CHF3(ads) on a-SiO2, Si-CH3 site density 4.1 /nm², adsorbed without dissociation, 0.69/nm² | r²SCAN+rVV10 (remark: one small patch, and a learned potential made the glass) | shortest nonbonded distance from adsorbate H to surface O 2.48 Å | largest change in C-F bond length on adsorption 0.007 Å | largest change in C-H bond length on adsorption -0.002 Å